Computed values

CCaFO3Rb (P-6m2, #187), in the unit cell of RbSrCO3F by DFT-LDA => min. optical phonon freq. at Γ (imag. as negative) -86.49 cm⁻¹, mean electronic dielectric constant ε∞ 2.500, zero-frequency electronic refractive index (directional average) 1.581, optical anisotropy Δn (ne − no) -0.125
CsS2Y (P63/mmc, #194) by DFT (PBEsol) => min. optical phonon freq. at Γ (imag. as negative) 45.81 cm⁻¹
CaNb2Pt2 (I4/mmm, #139) by PET-OMat-S (machine-learned potential) => min. optical phonon freq. at Γ (imag. as negative) 77.13 cm⁻¹
AlKO4Si (I-4, #82) by r²SCAN+D3(BJ)-ATM => min. optical phonon freq. at Γ (imag. as negative) 79.45 cm⁻¹, mean electronic dielectric constant ε∞ 2.268, zero-frequency electronic refractive index (directional average) 1.506, optical anisotropy Δn (ne − no) -0.004 [measured: AlKO4Si (kalsilite, P63): refractive index 1.542 (at 589 nm), size of the birefringence 0.005 (at 589 nm)]